AlIn2AsSb2(100) surface (I-4m2), 8.8 Å thick film | DFT (PBEsol) | VBM depth below vacuum: 4.72 eV
BeCd4SSe4 (R3m), (11-20) surface, 8.2 Å film | hybrid DFT (HSE06) | calculated Eg (direct): 2.478 eV
AgNCO (P21/m), substitutional As on the O site (As_O), on 1 of 8 sublattice sites | HSE06+D3(BJ) | calculated largest spacing between adjacent energy levels near the Fermi level: 1.018 eV | calculated energy gap between occupied and unoccupied states: 0.630 eV | total magnetization of the cell: 1 μ_B | largest atomic spin magnetic moment: 0.132 μ_B
In2ScYN4 (C2/m) | DFT (r2SCAN) | a: 21.50 Å | cell parameter along the b axis: 3.327 Å | c lattice constant: 5.768 Å
Be2CdSe3 (Fdd2) | DFT (r2SCAN) | mean atomic volume: 20.5 Å³ per atom
Ca3Mg4La (P4/mmm), neutral La-on-Mg antisite (next to 4 Ca and 4 La), 32-atom cell | hybrid DFT (HSE06) | density of states N(E) averaged over approximately EF ± 0.4 eV: 0.750 states/eV per atom
HgSbAs (P3m1), (11-20) surface, 4.0 Å film | BEEF-vdW | electron affinity: 4.57 eV
PdRbCsSe2(010) surface (Imm2), 19.0 Å thick film | DFT (r2SCAN) | electron affinity: 3.54 eV
Mo6Nb2CN7 (P3m1) | DFT (PBEsol) | second-order elastic constant C33: 813.8 GPa | second-order elastic constant C44: 262.3 GPa | Poisson's ratio (Hill): 0.226
Cu3NiCo3(11-20) surface (R3m), 3.7 Å thick film | DFT (r2SCAN) | density of states N(E) averaged over approximately EF ± 0.2 eV: 0.696 states/eV per atom | spin polarization ratio near the Fermi energy: -46.30 % | largest atomic spin magnetic moment: 2.104 μ_B
Ti3GaO (Cmcm), (110) surface, 11.8 Å film | hybrid DFT (HSE06) (remark: doubtful: it includes the strain energy of another functional's geometry) | specific surface energy: 2.10 J m⁻²
Ru5WSc4(101) surface (P4/mmm), 12.3 Å thick film | OFR2 | density of states N(E) averaged over approximately EF ± 0.2 eV: 0.708 states/eV per atom
Au3Sc(001) surface (Pmmn), 5.0 Å thick film | LDA (VWN) (remark: doubtful: it includes the strain energy of another functional's geometry) | specific surface energy: 1.27 J m⁻²
Mo2WTe6 (P-6m2) | hybrid DFT (HSE06) | calculated largest spacing between adjacent energy levels near the Fermi level: 1.234 eV | calculated energy gap between occupied and unoccupied states: 1.234 eV
Ga5Rh2(001) surface (C2/c), 10.7 Å thick film | BEEF-vdW | electron work function: 4.33 eV
ordered Rb0.5Li0.5Cl(100) surface (P4/nmm), 7.1 Å thick film | v2-sregTM | electron affinity: 1.44 eV